Calculated properties

rev-vdW-DF2 on r²SCAN+rVV10 geometries run on a-SiC:H with 42 at.% H (modeled as Si40C44H60), reaction Si-H + CH3OH → Si-OCH3 + H2 of one molecule with one Si-H bond, one representative scissile bond of 1.49 Å, first coordination shells: 1 H and 3 C around the attacked Si, 1 Si around the leaving H (remark: the same calculation in r2SCAN+rVV10 missed its lab check on reaction energies; the glass is a bond-switching model) finished: reaction energy (relative to the gas-phase molecule and pristine glass, by-product in the gas phase, negative if exothermic) = -0.29 eV
rev-vdW-DF2 run on reaction Zr(MeCp)* + H* → Zr* + MeCpH* on Al-terminated D023-ZrAl3(110), MeCpH: 1-methylcyclopentadiene (remark: this method puts whole depositions too far uphill) finished: reaction energy with each species adsorbed separately = 2.26 eV
optB88-vdW//rev-vdW-DF2 run on the reaction Al(CH3)ClI* → Al(CH3)Cl* + I* on Al/Cu-terminated η2-CuAl(001) (axes b < c < a) (remark: this method puts whole depositions too far uphill) finished: reaction energy with each species adsorbed separately = 0.01 eV
r²SCAN+rVV10//rev-vdW-DF2 run on elementary step H2O* + * → OH* + H* on Ir(100) (remark: not checked against measurements) finished: reaction energy with each species adsorbed separately = -0.57 eV